BeCd3Te4 [P3m1] | hybrid DFT (HSE06) | calculated energy gap 1.82 eV
Pt2Ta [Cmcm], sheared by +3% between the [001] and [100] axes | DFT (LDA) | calculated energy gap 0.00 eV